{"formula": "ScZr2Ir3", "sg": "P4/mmm", "xc": "r2SCAN", "DOS(E_F) (with SOC) [per eV per atom]": 0.62, "binding energy per atom relative to free atoms (SOC included) [eV atom⁻¹]": 6.66}
{"formula": "Ru5Pt4", "sg": "I4/mmm", "xc": "r2SCAN", "DOS(E_F) (with SOC) [per eV per atom]": 0.85, "binding energy per atom relative to free atoms (SOC included) [eV atom⁻¹]": 5.69}
{"formula": "WIrZn", "sg": "P4/nmm", "xc": "r2SCAN", "DOS(E_F) (with SOC) [per eV per atom]": 0.33, "binding energy per atom relative to free atoms (SOC included) [eV atom⁻¹]": 5.35}
{"formula": "Rb4PuO4", "sg": "C2/m", "xc": "r2SCAN+rVV10", "DOS(E_F) (with SOC) [per eV per atom]": 0.10}
{"formula": "Y3AuAl3Sn2", "sg": "P-62m", "xc": "r2SCAN", "DOS(E_F) (with SOC) [per eV per atom]": 0.45}
{"formula": "RhAu4Zn5", "sg": "P4/mmm", "xc": "r2SCAN", "DOS(E_F) (with SOC) [per eV per atom]": 0.25}
{"formula": "La6CBi3", "sg": "P21/c", "xc": "r2SCAN+rVV10", "DOS(E_F) (with SOC) [per eV per atom]": 0.58}
{"formula": "Ta4InC3", "sg": "P63/mmc", "xc": "r2SCAN", "DOS(E_F) (with SOC) [per eV per atom]": 0.33}